Simulation summary

| Compound | System | Method | Mean atomic volume [Å3/atom] |
|---|---|---|---|
| CuPt-type InAlP2 | at 3 GPa | DFT (r2SCAN) | 22.2 |